Simulation summary

HISS run on As on Ga's site near the interface of Al2O3 on cation-terminated In0.5Ga0.5As(001), 6.5 Å into the In0.5Ga0.5As from interface 1, the upper cation-terminated (001) face of In0.5Ga0.5As against Al2O3, at a site bonded to 4 As (remark: one site in one model; the same calculation in HSE06 missed its lab check) finished: trap energy E_T − E_V for the +1/0 transition, with respect to the In0.5Ga0.5As valence band = 0.57 eV